Simulation summary

Formula  Space group  Case  Method  Remark  Result
Cu-Rh-Pt compound CuRh<sub>2</sub>Pt  No. 139  lattice fixed to that of IrRh<sub>2</sub>Pt  r2SCAN  -  density of states within about 0.2 eV of the Fermi level 1.094 states/eV per atom; mean Fermi velocity 2.692 10⁵ m/s; Drude plasma energy (mean over directions) 4.446 eV; Drude plasma energy (in the basal plane) 5.010 eV; Drude plasma energy (along c) 3.017 eV; resistivity times mean free path, ρλ (mean over directions) 9.786 10⁻¹⁶ Ω m²
Ge<sub>2</sub>S<sub>3</sub>  No. 148  -  LDA  doubtful: it relaxed to a cell whose proportions differ from the given one's by over 8%  lowest optical phonon at the zone centre (negative if imaginary) 79.91 cm⁻¹